DFT results

| Compound | Space group | Method | Result | experiment |
|---|---|---|---|---|
| TiWRe2 | R-3m | GGA-PBEsol | theoretical density 16.79 g/cm3; decomposition energy (negative if stable) 35 meV atom⁻¹; density of states at the Fermi level 0.34 per eV per atom | - |
| zinc-blende SiC | - | r2SCAN meta-GGA | theoretical density 3.22 g/cm3; decomposition energy (negative if stable) -299 meV atom⁻¹; cohesive energy of the solid 6.44 eV per atom | density 3.21 g/cm³ (3C), cohesive energy 6.34 eV per atom (β (cubic)) |